Calculated properties

* amorphous Na2Si2O5, reaction Na-O + H2O → Na-OH + H-O of one molecule with one Na-O bond, at one 2.2 Å bond picked for a low transition state and for a low product, with the attacked Na bonded to 3 O, and the leaving O to 1 Si and 2 Na at angles of 87° and 145° to the bond, with the molecule beside it, before it reacts: r2SCAN+rVV10 (remark: a learned potential made the glass; other bonds change too) Bader charge on the attacked Na atom 0.89 e, net atomic charge of the leaving O from Bader analysis -1.58 e, Bader charge q of the O from the incoming molecule -1.35 e, Bader charge q(H) of the transferred atom 0.66 e